r²SCAN gives 3R beta-In2Se3 a total magnetic moment per atom of 0.0 μB/atom.
r²SCAN predicts that Li7BaCd (Amm2) has a total magnetic moment per atom of 0.0 μB/atom.